Calculated properties

r2SCAN+rVV10 predicts that B2 PdAl (Pm-3m) ((001)-plane biaxial strain: +2.4%) has an electronic density of states near the Fermi level (within about 0.2 eV) of 0.307 states/eV per atom and an average band velocity magnitude at E_F of 10.76 10⁵ m/s.

DFT-HSE06 predicts that NaScSTe (Cc) (remark: doubtful: it includes the strain energy of another functional's geometry) has an enthalpy of formation of -1.55 eV/atom.

mBEEF predicts that ordered MgCdSnSe2.5S0.5 (Cm) (remark: doubtful: it includes the strain energy of another functional's geometry) has an excess enthalpy over a mechanical mixture of P3m1 MgCdSnS3 and P3m1 MgCdSnSe3 of 1.666 meV/atom.

HISS gives Ti3ZnN2 (P63/mmc) an electronic density of states near the Fermi level (within about 0.4 eV) of 0.324 states/eV per atom.

DFT-HSE06 predicts that Ba2OsBiO6 (R-3) (-0.75% [1-100] uniaxial strain) (remark: not the ground state) has a length of lattice vector c of 14.72 angstrom, a mass density of 8.362 g cm⁻³, a mean nearest-neighbour distance of 2.157 angstrom, a shortest center-to-vertex distance in the Ba coordination polyhedron of 2.752 angstrom and a maximum distance from Ba to its first-shell neighbors of 3.056 angstrom.

rVV10 gives HfVTi2S8 (P3m1) a magnetization M of 0.08 μ_B/atom.

DD-RSH-CAM predicts that TaPtGa (F-43m) (+2% strain along [110], no Poisson relaxation) has a theoretical band gap of 1.04 eV.

DFT-PBEsol gives ordered Ga0.625Al0.375Sb (P3m1) a bulk modulus of 53 GPa.